DFT results

TlNO2 (P3121)
functional: r2SCAN+rVV10
remark: doubtful: it includes the strain energy of another functional's geometry
E_form: -0.45 eV/atom
measured: TlNO2 (cubic, Pm-3m): formation enthalpy -142 kJ/mol (298 K)